Calculations on solid Ga(C5H6ClO2)3 (C5H6ClO2 has SMILES CC(=O)C(Cl)=C(C)[O-]) (molecular solid, C2/c, 2 f.u. per primitive cell, assumed isostructural with the aluminum analogue) with rev-vdW-DF2 yield a mean Ga–O bond distance of 1.973 angstrom, a shortest intermolecular d(H···H) of 2.11 angstrom, a shortest C···H contact between neighbouring molecules of 2.77 angstrom, a shortest intermolecular d(C···C) of 3.45 angstrom and a shortest Ga···C contact between neighbouring molecules of 4.39 angstrom. With rev-vdW-DF2, we obtain for solid Ga(C11H13N2O)(Me)2 (C11H13N2O has SMILES CC([O-])=CC(C)=NCc1ccccn1) (molecular crystal, space group Pnma, 4 formula units per primitive cell, hypothetical packing copied from the Al analogue) a mean Ga–O bond distance of 2.094 angstrom, a mean Ga–N bond distance of 2.162 angstrom, a mean Ga–C bond distance of 1.985 angstrom, a shortest C···H contact between neighbouring molecules of 2.41 angstrom, a shortest intermolecular d(H···H) of 2.15 angstrom and a shortest O···H contact between neighbouring molecules of 2.56 angstrom.